trigonal GeI2 (germanium(II) iodide) (P-3m1, trigonal), freestanding sheet, number of layers: 2
functional: HSE06
ionisation energy: 6.28 eV

VCr4Mo2 (C2/m)
functional: r2SCAN
average volume per atom: 12.8 A^3/atom

monoclinic Hf5N6Y (C2/m, monoclinic), (010) face, 4.8 Å thick
functional: r2SCAN+SOC
calculated band-gap energy: 0.00 eV

triclinic Cs2H2SSe (P-1, triclinic)
functional: r2SCAN
calculated band-gap energy: 3.36 eV

monoclinic Co2Fe (C2/m, monoclinic)
functional: PET-OMat-S (machine-learned potential)
formation enthalpy: 0.00 eV/atom

tetragonal NbTa4W (P4/mmm, tetragonal)
functional: MACE-MPA-0 (machine-learned potential)
lowest Γ-point phonon frequency excluding acoustic modes (imaginary reported as negative): 55.14 1/cm

cubic AlCo8Ga4Mn3 (Pm-3m, cubic)
functional: PBEsol+DMFT
largest long-lived d-shell local moment in the paramagnetic state: 3.339 μB
max. instantaneous d moment: 3.539 μB

triclinic Ge3Si8Sn5 (P1, triclinic), Pb substitutional on Sn (Pb_{Sn}) (next to 1 Ge and 3 Si), sublattice concentration 1/10
functional: r2SCAN-L
remark: doubtful: it includes the strain energy of another functional's geometry
substitution energy: 0.66 eV

trigonal Ag2Y3Zn (P-3m1, trigonal)
functional: PET-OMAD-S (machine-learned potential)
K_0: 67 GPa

CoNiAl6 (R3m)
functional: EAM (force field)
G_H: 29.80 GPa
aggregate Young's modulus Y (VRH): 78.31 GPa
elastic stiffness constant C11: 143.0 GPa
elastic stiffness constant C12: 67.15 GPa
elastic stiffness constant C13: 49.45 GPa
elastic stiffness constant C33: 68.73 GPa

β-boric oxide, (010) face, 4.6 Å thick
functional: PBEsol
EA: 1.55 eV

triclinic Al3Ga6InP10 (P1, triclinic)
functional: HSE06
ρ: 3.671 g/cm³
average distance from each atom to its closest neighbor: 2.371 angstrom
a-axis length: 6.748 angstrom
b-axis lattice constant: 6.738 angstrom
unit-cell edge length c: 10.31 angstrom
average distance from In to its 4 nearest neighbors: 2.520 angstrom